Computed values

compound & space group & functional & result & measured \\
\hline
Li2Mg(CO3)2 & C2/m & DFT-r2SCAN & volume per atom 9.7 Å³ per atom & - \\
tetragonal aluminum phosphate & I-4, tetragonal & DFT-r2SCAN & computed VBM–CBM gap 6.50 eV & AlPO4 (phase not stated): optical gap = 8.1 eV \\